Calculated properties

| Compound | Symmetry | System | Theory | Remark | Result |
|---|---|---|---|---|---|
| transition state of the gas-phase reaction Hf(CH3O)(MeCp)2(CH3) + cyclo[OSiH2OSiH2] → Hf(OSiH2OSiH2(cyclo[C(CH3)CHCHCHCH]))(CH3O)(MeCp)(CH3) | - | singlet path; second reactant: a molecular model of a siloxane ring of two Si; surface modeled: silica | ωB97X-D3(BJ) | - | d(Si–C) of the forming bond 2.10 Å; Mayer bond index for the forming Si-C bond 0.61 |
| metallic rhodium | No. 225 | cleavage along a (111) plane doped with Sn at Rh sites, 1 Sn per 4 primitive in-plane unit cells (planar density 4.0 × 10¹⁴ cm⁻²), electrically neutral cell, fracture plane between layers 2.19 Å apart, Sn inside the crystal before fracture | r2SCAN meta-GGA | - | QTAIM atomic charge q(Sn) 0.97 e; closest Sn-Rh contact 2.687 Å; out-of-plane expansion at the sheet 0.14 Å |
| protonolysis reaction Hf(OH)Cl3(g) + H2O(g) → Hf(OH)2Cl2(g) + HCl(g) | - | - | PBE0-D3(BJ)//ωB97X-D3(BJ) | the same calculation in ωB97M-V missed its lab check on activation energies; the saddle lies below the separated products | ΔH‡(298 K) relative to separated reactants on the singlet surface 14.6 kJ mol⁻¹ |
| alpha-tin(II) oxide | - | (Y(Sn) + H(i)) complex, charge 0, atom: Y with 1 H at 2.06 Å and 4 O at 2.22 to 2.23 Å, part of the defect | PBEsol ΔSCF on r2SCAN geometries | such values missed their lab check, which had only other elements; less sure, as charge may have moved towards the hole | Y 3d BE shift referenced to the yttrium-on-tin defect with charge +1 -0.76 eV |
| amorphous Ga-Zn oxide (Ga:Zn = 2:1) | - | Ga atom (bonded to 4 O; 3.58 Å from the defect) at an O vacancy holding one H (charge +1; as H on metal; the missing O was bonded to 3 Ga; nearest metals Ga at 1.8 Å, Ga at 1.9 Å, Ga at 2.8 Å, Ga at 3.5 Å and Ga at 3.7 Å) | LAK on r2SCAN geometries | such values missed their lab check; a learned potential made the glass; includes a lasting rearrangement of the glass | nuclear quadrupole coupling constant C_Q of ⁷¹Ga 15.5 MHz |
| an extra B atom in amorphous WSi2 | - | mean over cells, without zero-point energy | PBEsol on rescaled r2SCAN geometries | not checked against measurements; for H in metallic glasses such barriers are mostly above the measured ones; a learned potential made the glass | activation energy of permeation per B atom, w.r.t. α-rhombohedral B 1.76 eV |
| h-boron nitride | No. 194 | (N(B) + O(N)) complex, at the measured lattice, charge 0, spin 1/2, about Cs symmetry, nucleus: N with 1 N at 1.39 Å and 2 B at 1.44 to 1.48 Å, 1.39 Å from the atom with the most spin, mean of 2 alike | DD-PBE0 on HSE06 geometries | - | a_iso(¹⁴N) -2.59 MHz; ¹⁴N anisotropic hyperfine constant b (A∥ = a + 2b) 3.39 MHz; quadrupolar coupling constant CQ for nitrogen-14 3.66 MHz; Voronoi spin population of the atom 0.058 electrons |
| amorphous In-Ga-Zn oxide (In:Ga:Zn = 1:4:1) | - | In atom (bonded to 5 O at 2.01 to 2.46 Å), defect-free, quenched sample 5 | r2SCAN meta-GGA | such values missed their lab check, which had only other elements; a learned potential made the glass | ¹¹⁵In quadrupolar coupling constant C_Q 390 MHz; ηQ 0.39 |
| amorphous InGaZnO_x (In/Ga/Zn molar ratio 1/2/1) | - | O atom (bonded to 2 Ga and 2 Zn; 2.56 Å from the defect) at interstitial H (charge -1; as a hydroxyl; nearest metals Ga at 2.2 Å, Zn at 2.4 Å, Zn at 2.5 Å, Ga at 2.5 Å and Zn at 2.6 Å) | r2SCAN meta-GGA | not checked against measurements; a learned potential made the glass; metals trap two of the electrons, and in HSE06 such forms are almost never as stable as charge +1; includes a lasting rearrangement of the glass; without the cell's charged background, about 0.2 eV higher per unit of positive charge; with the core hole its sign may differ | initial-state chemical shift of the O 1s binding energy from its mean in the defect-free film -0.26 eV; initial-state O 1s core-level shift (CLS) from the same atom's binding energy in the pristine structure -0.59 eV |
| beta-Ga2O3 | C2/m | Mo on Ga's site, charge +2, spin 1/2, on the Ga site with 6 O at a mean 2.00 Å, about Cs symmetry, nucleus: Mo with 6 O at 1.90 to 2.09 Å, part of the defect and with the most spin | PBEsol on HSE06 geometries | - | Voronoi spin population of the atom 0.762 electrons |
| gas-phase oxidative addition of H2S to PtCl2(CO)2 to form PtH(SH)Cl2(CO)2 | - | - | ωB97X-D3(BJ) | - | Hirshfeld charge q_Pt in reactant 1 0.33 e; length of the reacting S–H bond in the second reactant 1.34 Å; Mayer bond index for the S-H bond that reacts in the second reactant 0.99; Hirshfeld charge on S in the second reactant -0.13 e |
| CH3F(ads) → CH3(ads) + F(ads) on tetragonal MoSi2(110) (Mo/Si termination) | - | - | r2SCAN+rVV10//rev-vdW-DF2 | the same calculation in rev-vdW-DF2 missed its lab check | forward activation barrier from the adsorbed reactant 0.93 eV; apparent activation energy relative to the gas-phase reactant 0.42 eV |
| gaseous BH2(NEt2) | - | name: (diethylamino)borane | binary-encounter-Bethe (BEB) theory on G0W0 levels//ωB97X-D3(BJ) | not checked against measurements | electron energy at the ionization cross section maximum 74 eV |
| amorphous In-Zn mixed oxide with a molar In-to-Zn ratio of 1:1 | - | O atom (bonded to 3 In and 1 Zn; 3.43 Å from the defect) at interstitial H (charge +1; as a hydroxyl; nearest metals In at 2.4 Å, Zn at 2.4 Å, In at 2.7 Å, Zn at 2.7 Å and In at 2.7 Å) | r2SCAN meta-GGA | such values missed their lab check; a learned potential made the glass; the sign means little, as η is near 1 | ¹⁷O quadrupole coupling constant (C_Q) 1.65 MHz; ηQ 0.93 |
| CaF2 | Fm-3m | O on F's site next to a vacancy of F, in its lowest form at each charge | DD-r2SCAN | not checked against measurements | defect relaxation volume for q = 0 1.3 Å^3; lower bound over defect orientations of the formation energy change per unit tensile biaxial strain in the (001) plane, defect charge 0 -27 meV/%; upper bound over defect orientations of the formation energy change per unit tensile biaxial strain in the (001) plane, defect charge 0 -3 meV/%; rate of change of the formation energy with uniaxial-stress tensile strain along [110], q = 0, lowest value over orientations -7 meV/%; strain derivative of the defect formation energy for uniaxial stress along [110] (tensile strain positive), charge state 0, maximum over defect orientations -1 meV/% |
| sublimation 1/2 Ga2(CH2SiMe3)4(OSiMe3)2(s) → GaC11H31OSi3(g) (CH2SiMe3 has SMILES C[Si](C)(C)[CH2-]) | - | P-1 molecular solid, 2 f.u. in each primitive cell, hypothetical packing borrowed from the analogous indium compound | rev-vdW-DF2 | this method missed its lab check on differences between like compounds; this functional's sublimation energies depend on the pseudopotentials | magnitude of the static lattice energy (vibrations neglected) 158.2 kJ mol⁻¹; heat of sublimation at 298 K (approximated as static energy − 2RT) 153.2 kJ mol⁻¹ |
| product complex of the gas-phase ligand exchange Sb(N(CH3)2)3 + Si2H6 → SbH(N(CH3)2)2 + CH3N(CH3)SiH2SiH3 | - | calculated as a singlet | ωB97M-V//ωB97X-D3(BJ) | not checked against measurements | ΔH_298 with respect to the isolated reactants -60.9 kJ mol⁻¹ |
| tantalum(IV) carbide | No. 225 | vacancy-mediated migration of bismuth, Ta-site substitutional–vacancy pair, vacancy also on the Ta site | r2SCAN meta-GGA | not checked against measurements | Eb(solute–vacancy), with Eb > 0 for attraction 0.12 eV |
| the aqueous cleavage of the Ge-N bond of GeF3-NHGe(OH)3 (a cluster model of the oxidised surface of a nitride of Ge) by OH⁻ | - | 3 further explicit waters, etchant at 1 mol/L, associative path | LC-ωPBE-D3(BJ)/SMD//B3LYP-D4 | this method missed its lab check; the change with temperature is unreliable | log₁₀(k_TST/s⁻¹) per bond (80 °C, [etchant] = 1 M) 6.4 |
| gaseous GaH3(NH3) | - | name: amminetrihydridogallium | G0W0@ωB97X-D3(BJ)//ωB97X-D3(BJ) | not checked against measurements | electron binding energy of occupied level 2, numbered downward from the highest with degenerate levels taken together 12.3 eV; electron binding energy of occupied level 3, numbered downward from the highest with degenerate levels taken together 15.7 eV; electron binding energy of occupied level 4, numbered downward from the highest with degenerate levels taken together 18.5 eV; electron binding energy of occupied level 5, numbered downward from the highest with degenerate levels taken together 24.9 eV; electron binding energy of occupied level 6, numbered downward from the highest with degenerate levels taken together 29.7 eV |
| elemental tantalum | No. 136 | point defect B(i), lowest-energy site, B coordinated by 7 Ta, B from B2H6 with H2 released | r2SCAN meta-GGA | this method missed its lab check on heats of solution | solution energy E_sol excluding zero-point energy -0.30 eV; ZPE-corrected solution energy -0.64 eV |
| alpha-gallium mononitride | - | (Mn(Ga) + Zn(Ga)) complex, most favourable atomic arrangement for each defect charge | HSE06 hybrid DFT | not checked against measurements | P_min (q = 0), lowest principal value of the elastic dipole tensor Pij (P > 0 for expansion) -1.3 eV; intermediate eigenvalue of the elastic dipole tensor in charge state 0 (positive for lattice expansion) -0.1 eV; largest principal value of the elastic dipole tensor in charge state 0 (positive for lattice expansion) 5.5 eV |
| amorphous In-Ga oxide (In:Ga = 1:5) | - | O atom (neighbours Ga at 1.87 Å (which has 4 O), Ga at 1.88 Å (4 O), Ga at 1.97 Å (4 O); 1.99 Å from the defect) at an O vacancy (charge +2; the missing O was bonded to 1 In and 2 Ga; nearest metals Ga at 2.1 Å, Ga at 2.3 Å, In at 2.4 Å, Ga at 3.1 Å and Ga at 3.2 Å) | r2SCAN with a full core hole | such values missed their lab check; a learned potential made the glass; includes a lasting rearrangement of the glass | change in oxygen K-edge X-ray absorption onset energy from that of the same atom without the defect 0.36 eV; O K-edge absorption centroid shift relative to the same atom without the defect -0.09 eV |
| pristine RuAl(110) | - | surface Al atom (bonded to 6 Ru and 3 Al, and to 2 C of the adsorbate; 0.2 Å below the adsorbate-free surface's top heavy atom) beside intact adsorbed RuCp2, coverage 1.00 × 10¹⁴ cm⁻² | r2SCAN ΔSCF on r2SCAN+rVV10 geometries | its lab check passed, but had no case like this; partly dissociated, with a bond stretched by over 18%; at best metastable, as a reacted form is lower | Al 2p3/2 core-level shift with respect to the substrate line 0.39 eV; Al 2p3/2 core-level shift excluding final-state screening, relative to the same line of the substrate 0.41 eV; final-state contribution to the Al 2p3/2 core-level shift relative to the substrate peak -0.02 eV |